DFT results

HfGeSiN$_4$ (space group Cm, monoclinic)
functional: GGA-PBE
calculated direct band gap: 1.599 eV